When Ba2Au3In4Sn (P-4m2) is calculated with r²SCAN, the atomic volume is 27 Å^3/atom.
When C9H14Cl3HgN (Ama2) is calculated with r2SCAN+rVV10, the atomic volume is 11 Å^3/atom.